{"compound": "unsaturated Ge bond with Ge_2Si back-bonds near the SiO2/Si0.25Ge0.75(001) interface, Si0.25Ge0.75 being strain-free", "system": "0.5 Å into the Si0.25Ge0.75 from interface 2, total charge 0, reaction: Ge• + NH3 → Ge-NH2 + H", "method": "RPBE", "remark": "one path at one site in one model; the bonds that change differ from those named; the released atom ends up bonded, not free; the reactants have a lower arrangement; not checked against measurements", "barrier for the forward reaction [eV]": 0.95, "reaction energy [eV]": 0.68}
{"compound": "Si dangling bond (backed by three N) near the SiO2/Si3N4 interface", "system": "6.8 Å into the amorphous Si3N4 from interface 1, total charge 0, reaction: Si-H → bare Si + H on a nearby anion", "method": "RPBE", "remark": "one path at one site in one model; not checked against measurements", "barrier for the forward reaction [eV]": 2.37, "reverse barrier [eV]": 0.55, "reaction energy [eV]": 1.82}
{"compound": "undercoordinated C atom with three Si neighbours near the interface of 4H-SiC/SiO2 on the polar faces of the 4H-SiC", "system": "0.8 Å into the 4H-SiC from interface 2, the C face, (000-1), of 4H-SiC against SiO2, total charge 0, reaction: C-H + H2O → C-OH + H2", "method": "HSE06", "remark": "one path at one site in one model; a lower spin state wasn't relaxed; not checked against measurements", "barrier for the forward reaction [eV]": 6.41, "reverse barrier [eV]": 4.00}
{"compound": "Si₂Ge-back-bonded Ge dangling bond near the interface of SiO2 with strain-free Si0.75Ge0.25(001)", "system": "0.9 Å into the Si0.75Ge0.25 from interface 1, total charge 0, reaction: Ge• + HF → Ge-F + H", "method": "RPBE", "remark": "one path at one site in one model; the released atom ends up bonded, not free; not checked against measurements", "barrier for the forward reaction [eV]": 1.25}
{"compound": "interfacial Si dangling bond with two Si and one Ge neighbours at SiO2 on Si0.5Ge0.5(001) coherently strained to Si", "system": "0.8 Å into the Si0.5Ge0.5 from interface 2, total charge 0, reaction: Si-H + H2O → Si-OH + H2", "method": "r2SCAN+rVV10", "remark": "one path at one site in one model; not checked against measurements", "barrier for the forward reaction [eV]": 1.20, "reverse barrier [eV]": 1.38, "reaction energy [eV]": -0.18}
{"compound": "pristine Si-N bond near the interface of nitrided SiO2 on the Si(110) substrate", "system": "0.2 Å into the amorphous SiO2 from interface 1, total charge 0, reaction: Si-N + H2 → Si-H + H-N", "method": "HISS", "remark": "one path at one site in one model; may include a change elsewhere in the stack; not checked against measurements", "barrier for the forward reaction [eV]": 1.20, "reverse barrier [eV]": 2.08, "reaction energy [eV]": -0.87}
{"compound": "an O vacancy near the interface of Al-doped HfO2/SiO2 on Si(001)", "system": "0.2 Å into the amorphous HfO2 from interface 3, the second interface of SiO2 with HfO2, total charge 0, reaction: the O vacancy + H2 → 2 H on its cations", "method": "r2SCAN+rVV10", "remark": "one path at one site in one model; may include a change elsewhere in the stack; not checked against measurements", "barrier for the forward reaction [eV]": 0.36, "reverse barrier [eV]": 0.32, "reaction energy [eV]": 0.04}
{"compound": "near-interface Si dangling bond with three Si back-bonds at HfO2/Si(001)", "system": "0.6 Å into the Si from interface 1, the upper (001) face of Si against HfO2, total charge 0, reaction: Si• + HCl → Si-Cl + H", "method": "r2SCAN", "remark": "one path at one site in one model; the bonds that change differ from those named; the released atom ends up bonded, not free; more than one step, with one saddle converged; not checked against measurements", "barrier for the forward reaction [eV]": 0.02, "reverse barrier [eV]": 1.41}
{"compound": "dangling orbital on indium coordinated by two As and one O in the vicinity of the interface that Al2O3 forms with the In-terminated (001) surface of InAs", "system": "0.7 Å into the InAs from interface 2, the lower cation-terminated (001) face of InAs against Al2O3, total charge +1, reaction: In-H + H on an anion → bare In + H2", "method": "HSE06", "remark": "one path at one site in one model; not checked against measurements", "barrier for the forward reaction [eV]": 0.74, "reverse barrier [eV]": 0.09, "reaction energy [eV]": 0.65}
{"compound": "N dangling bond (backed by two Si) near the interface of Si3N4 on GaN(1-100)", "system": "3.1 Å into the amorphous Si3N4 from interface 1, total charge 0, reaction: N• + H2 → N-H + H", "method": "RPBE", "remark": "one path at one site in one model; not checked against measurements", "barrier for the forward reaction [eV]": 0.28, "reverse barrier [eV]": 0.83, "reaction energy [eV]": -0.55}
{"compound": "ordinary near-interfacial Ge-Ge bond in atomistic model 2 of GeO2 on a Ge(001) substrate", "system": "0.0 Å into the Ge from interface 1, total charge 0, reaction: Ge-Ge + H2O → Ge-OH + H-Ge", "method": "HISS", "remark": "one path at one site in one model; the bonds that change differ from those named; not checked against measurements", "barrier for the forward reaction [eV]": 1.99, "reverse barrier [eV]": 1.23, "reaction energy [eV]": 0.76}
{"compound": "interfacial Si dangling bond with two Si and one Ge neighbours at HfO2/SiO2 on Si0.75Ge0.25(001) coherently strained to Si", "system": "0.4 Å into the Si0.75Ge0.25 from interface 1, the upper (001) face of Si0.75Ge0.25 against SiO2, total charge 0, reaction: Si• + HCl → Si-Cl + H", "method": "r2SCAN", "remark": "one path at one site in one model; the released atom ends up bonded, not free; an end point may not be fully relaxed; not checked against measurements", "barrier for the forward reaction [eV]": 1.24}